{"compound": "monoclinic hafnia", "space_group": "P2_1/c", "system": "Si-S pair (Si_Hf–S_O), charge +1, spin 1/2, on the O site with 4 Hf at a mean 2.20 Å, about C1 symmetry, nucleus: S with 1 Si at 2.18 Å, 1 O at 2.35 Å and 3 Hf at 2.57 to 2.76 Å, part of the defect and with the most spin", "method": "HSE06", "remark": "this charge is never the stable one; the sign means little, as η is near 1", "quadrupole coupling eQVzz/h of ³³S [MHz]": -26.0, "field-gradient asymmetry η": 0.93}
{"compound": "zincite (zinc oxide)", "system": "S-Cu pair (S_O–Cu_Zn), charge +1, spin 1, about Cs symmetry, nucleus: S with 1 Cu at 2.24 Å and 3 Zn at 2.29 Å, part of the defect, 2.24 Å from the atom with the most spin", "method": "PBEsol on HSE06 geometries", "remark": "another electronic state than HSE06's", "quadrupole coupling eQVzz/h of ³³S [MHz]": -16.2, "net spin on the atom (in its Voronoi cell) [electrons]": 0.309}